Formula, Case, Method, Remark, +2/+1 transition energy with respect to the valence-band top of monoclinic HfO2 [eV], +1/0 transition energy with respect to the valence-band top of monoclinic HfO2 [eV], -1/-2 transition energy with respect to the valence-band top of monoclinic HfO2 [eV]
O vacancy with 2 Al in place of 2 Hf beside it near the interface of monoclinic HfO2(001) on amorphous SiO2, "located in the monoclinic-phase HfO2, 0.7 Å off interface #1", HISS, one site in one model; a metastable level in HSE06; the same calculation in HSE06 missed its lab check, 1.93, 1.71, 5.57